DFT results

[PBEsol] CrFeIr2 (space group Pmm2), neutral Cr vacancy, 32-atom cell (remark: doubtful): DOS spin polarization near EF = 3.46 %, total spin magnetic moment of the cell = 0.713 μB, maximum local spin moment = 1.786 μB
[r2SCAN] cubic Fr2PdBr6 (space group Fm-3m, No. 225), neutral Fr-site vacancy, 36-atom cell: mean outward relaxation of the nearest neighbours around the defect = 0.007 Å, maximum host-atom displacement = 0.025 Å
[MACE-MPA-0 (machine-learned potential)] tetragonal VPd2NiGe2 (space group P-4m2, No. 115): lowest ω_opt(Γ) (< 0 if imaginary) = 68.51 1/cm
[r2SCAN+rVV10] monoclinic NiCuS4 (space group C2/c, No. 15), atomically thin sheet, 2 layers: work function Φ = 5.22 eV
[optB88-vdW] tetragonal Ca2RhPd3Ge4 (space group P-4m2, No. 115): bulk modulus B0 = 93 GPa
[rVV10] trigonal CaMn2I6 (space group P-31m, No. 162), Te incorporated on the I sublattice, 1 in 18: total spin magnetic moment of the cell = 29 μB, maximum local spin moment = 4.523 μB
[r2SCAN+SOC] Ag8As (space group I4/mmm): density of states N(E) averaged over approximately EF ± 0.4 eV = 0.288 states/eV per atom
[mBEEF] tetragonal AgZnVO4 (space group I-4, No. 82): conduction-band effective mass = 1.44 m_0
[HSE06@PBE] 2H-ZnS: theoretical largest energy gap near the Fermi level = 3.487 eV, theoretical energy of the lowest unoccupied state relative to the highest occupied state = 3.487 eV; vs measured: band gap 3.91 eV (2H, 2 K, gap at Gamma)
[HSE06] monoclinic Ca3ReO6 (space group P2_1/c, No. 14): density of states N(E) averaged over approximately EF ± 0.4 eV = 0.005 states/eV per atom, maximum local spin moment = 0.521 μB
[evGW0@r2SCAN] monoclinic Cs6Cd6SCl11Br6 (space group C2/m, No. 12): theoretical largest energy gap near the Fermi level = 2.869 eV, theoretical energy of the lowest unoccupied state relative to the highest occupied state = 2.869 eV
[PBEsol] orthorhombic InGa5P4As2 (space group C222, No. 21), neutral Ga-site vacancy (site 2 of 3), 24-atom cell, from the pure elements: defect formation enthalpy ΔHf = 3.60 eV
[HSE12s] Sc6GeS5 (space group C2/m), (010) surface, 11.0 Å film: work function Φ = 2.86 eV
[TM] hexagonal ScIr6Si4 (space group P-6m2, No. 187), As incorporated on the Si sublattice (6-fold site), 1 in 12: density of states N(E) averaged over approximately EF ± 0.4 eV = 0.348 states/eV per atom
[r2SCAN] delta-Al3Ni2, Pd incorporated on the Al sublattice (6-fold site), 1 in 18: energy of substitution = 1.73 eV
[vdW-DF-cx] zircon-type LuVO4 (space group I41/amd), Ta substituting for Lu, 1 in 6: total spin magnetic moment of the cell = 1.924 μB, maximum local spin moment = 0.741 μB